First-principles data

crystal & symmetry & experiment & theory & result \\
\hline
maslovite (BiPtTe) & - & BiPtTe (maslovite, Pa-3): density = 11.81 g/cm³ (calculated from X-ray cell) & r²SCAN+rVV10 & density 11.76 g/cm³; energy above competing phases -14 meV/atom; cohesive energy 4.05 eV/atom; states at Fermi level 0.47 per eV per atom \\
rutile rhodium dioxide & - & density = 7.19 g/cm³ & r²SCAN & density 7.18 g/cm³; cohesive energy 4.66 eV/atom; states at Fermi level 0.436 per eV per atom \\
orthorhombic NbWS4 & Pmmn, orthorhombic & - & rev-vdW-DF2 & density 6.00 g/cm³; energy above competing phases 9 meV/atom; states at Fermi level 0.43 per eV per atom \\
α-gallium oxyhydroxide & - & density = 5.23 g/cm³ (orthorhombic, 298 K) & r²SCAN+rVV10 & density 5.26 g/cm³; energy above competing phases -19 meV/atom; cohesive energy 4.55 eV/atom \\
Sc3Se4 & C2/m & - & r²SCAN+rVV10 & density 4.74 g/cm³; energy above competing phases -11 meV/atom; cohesive energy 5.33 eV/atom; states at Fermi level 0.33 per eV per atom \\
orthorhombic NaCu2Ga3 & Cmcm, orthorhombic & - & r²SCAN & density 5.83 g/cm³; energy above competing phases 21 meV/atom; cohesive energy 3.05 eV/atom; states at Fermi level 0.33 per eV per atom \\
Hf4GaC2 & Cmcm & - & r²SCAN & density 12.21 g/cm³; energy above competing phases 35 meV/atom; cohesive energy 7.10 eV/atom; states at Fermi level 0.41 per eV per atom \\
monoclinic Cu2MgSiTe3S & Cm, monoclinic & - & r²SCAN+rVV10 & density 4.96 g/cm³; energy above competing phases 87 meV/atom; cohesive energy 3.61 eV/atom \\